Simulation summary

Within AK13, RhFeNi2O6 (space group R3) is found to have a maximum atom-resolved spin moment of 3.998 Bohr magnetons.

The (110) surface of Cr4Al (space group I4/m) (9.0 Å film) was studied in r2SCAN, where its D(E) averaged from about 0.2 eV below to about 0.2 eV above EF equals 0.641 states/eV per atom.

Within B3PW91, Ga7AlN6P2 (space group Cm) is found to have a theoretical widest DOS gap near the Fermi level EF of 1.211 eV and a theoretical highest occupied to lowest unoccupied eigenvalue gap of 1.211 eV.

The (10-10) face of SnAgDy (space group P6_3mc) (4.1 Å thick) was studied in LDA+U, where its spin polarisation of the electronic states near the Fermi level equals -34.20 % and its maximum atom-resolved spin moment equals 5.081 Bohr magnetons.

Within rev-vdW-DF2, Rh2La (space group P6_3/mmc) is found to have a D(E) averaged from about 0.4 eV below to about 0.4 eV above EF of 0.734 states/eV per atom.

Within PBEsol, an As-on-S substitution (next to 2 S) in TlNaS3 (space group Cm) (substitution level 1/18) (remark: doubtful) is found to have a theoretical widest DOS gap near the Fermi level EF of 0.498 eV.

An As-on-Ir substitution in Al3Ir (space group P6_3/mmc) (dopant: As, 5.56%) was studied in r2SCAN, where its unit-cell parameter a equals 4.262 Å, its c equals 7.834 Å, its average bond length at the dopant site (11 nearest neighbors) equals 2.850 Å and its ΔV/V (per-atom volumes) equals 0.746 %.

Within WC, RhCoAs2P2 (space group Pc) (remark: doubtful: it includes the strain energy of another functional's geometry) is found to have a mixing energy relative to RhAsP and CoAsP in the P21/c structure of 23.17 meV per atom.

Within r2SCAN, a Lu-on-Y substitution (6-fold site) in CuY3O6 (space group P-1) (substitution level 1/9) is found to have a substitution energy E_sub of 0.10 eV.

Within PBEsol, CdZnSe4 (space group P2_1/c) (remark: doubtful) is found to have a direction-averaged optical dielectric constant of 13.30 and a directionally averaged long-wavelength refractive index of 3.648.

Neutral Co on the Hf site in CoRh2Hf (space group P4/mmm) (32-site supercell) was studied in PBEsol+DMFT, where its long-time d-shell moment in the paramagnet (maximum over sites) equals 1.510 Bohr magnetons and its largest instantaneous d-shell moment m_inst equals 1.915 Bohr magnetons.

Ag5Pt5Sr2 (space group Pmmm) was studied in r²SCAN+rVV10, where its D(E) averaged from about 0.4 eV below to about 0.4 eV above EF equals 0.347 states/eV per atom.

Hf3PdCoSi4 (space group Cm) was studied in PBEsol, where its mean atomic volume equals 15.3 Å3/atom.

Within HSE06, the (010) surface of Hg3SeTe2 (space group Imm2) (13.6 Å film) (remark: doubtful: it includes the strain energy of another functional's geometry) is found to have a surface energy of 0.11 J/m2.

A neutral O interstitial in RbNaTeBr6 (space group P312) (27-atom cell) was studied in r2SCAN, where its maximum host-atom displacement Δr_max equals 1.782 Å.

CrRh8 (space group I4/mmm) was studied in PET-OMat-S (machine-learned potential), where its E_form equals -0.06 eV/atom.

SrAuIn (space group Pnma) was studied in r²SCAN+SOC, where its D(E) averaged from about 0.4 eV below to about 0.4 eV above EF equals 0.462 states/eV per atom.

Within r2SCAN, neutral Ni on the Co site (next to 7 Co, 1 Mo, 1 Ni and 3 Ta) in NiCo8MoTa2 (space group P3m1) (supercell size: 36 atoms, reference: pure elements) (remark: doubtful: it includes the strain energy of another functional's geometry) is found to have an energy of formation of -0.14 eV.

Within LDA, the (11-20) surface of CaHgI2 (space group R-3m) (19.7 Å film) (remark: doubtful: it includes the strain energy of another functional's geometry) is found to have a surface energy of 0.18 J/m2.

Within r2SCAN, Ag2MnSbSe4 (space group Pmn21) is found to have a D(E) averaged from about 0.4 eV below to about 0.4 eV above EF of 0.224 states/eV per atom, a spin polarisation of the electronic states near the Fermi level of 21.08 % and a maximum atom-resolved spin moment of 4.250 Bohr magnetons.

Within PET-MAD-S 1.6 (machine-learned potential), PbCs2SbH (space group P2_1/m) (remark: without LO-TO splitting) is found to have a highest Γ-point phonon frequency of 1335 cm-1.

Within r2SCAN, a P-on-As substitution (site 1 of 3) in CuGe3As4 (space group Pmn2_1) (substitution level 1/16) (remark: doubtful: the k-mesh, or the interpolation on it, may be too coarse) is found to have a unit-cell parameter a of 8.393 Å, a unit cell dimension b of 6.610 Å and a c of 6.418 Å.

Mo3Ta3CN5 (space group P2) was studied in PET-OMAD-S (machine-learned potential), where its compression modulus equals 331 GPa.

The neutral Se vacancy (site 2 of 4) in Sn4PbMgSe6 (space group P2/m) (24-site supercell) was studied in r2SCAN, where its average displacement of first-nearest-neighbor atoms away from the defect site equals -0.095 Å and its maximum host-atom displacement Δr_max equals 0.381 Å.